Calculated properties

Task: estimate the DFT (r2SCAN) result for Ir on the Si site (Ir_Si) in β-trisilicon tetranitride (net charge +1 e).
Answer: distance of the iridium atom from its nominal lattice position 0.27 Å